{"formula": "Zr at the Σ13 (431) symmetric tilt grain boundary about [-111] in fcc Cu", "case": "one solute atom per 0.98 nm²", "xc": "PBEsol", "remark": "the same calculation in r2SCAN missed its lab check", "segregation energy at the preferred site with respect to the substitutional position in bulk Cu (negative = exothermic) [eV]": -1.39}
{"formula": "Y segregant at the N-terminated Cu(111)/TiN(111) coincidence interface", "case": "one solute atom per 0.66 nm², matched at 4:3 surface cells, rotated by 30°, TiN strained by -2.4% and -2.4%", "xc": "PBEsol", "remark": "not checked against measurements; an idealized interface, with no sites tried inside the TiN; may depend strongly on the coverage; the two sides sheared, so it depends on the coverage", "segregation energy at the preferred site with respect to the substitutional position in bulk Cu (negative = exothermic) [eV]": -2.38}